Calculated properties

Calculations on a Si–vacancy defect pair (SiGa–VIn) in InGaZnO4 [P2/m] (Ga and Zn ordered in rows, charge -1, spin 1/2, on the In site with 6 O at a mean 2.19 Å, about C1 symmetry, nucleus: In with 6 O at 2.13 to 2.23 Å, 5.1 Å from the atom with the most spin) with DD-PBE0 on HSE06 geometries (remark: the isotropic part lacks core polarization) yield an isotropic part of the ¹¹⁵In hyperfine interaction of -6.11 MHz and a b(¹¹⁵In) (A∥ = a + 2b) of 0.21 MHz. With HSE06, we obtain for Fe on In's site in bixbyite In2O3 [Ia-3] (charge +1, spin 2, on the In site with 6 O at a mean 2.19 Å, about C2 symmetry, nucleus: In with 6 O at 2.17 to 2.21 Å, 3.36 Å from the atom with the most spin, mean of 2 alike) (remark: the isotropic part lacks core polarization) an isotropic part of the ¹¹⁵In hyperfine interaction of 3.34 MHz and a b(¹¹⁵In) (A∥ = a + 2b) of 0.58 MHz.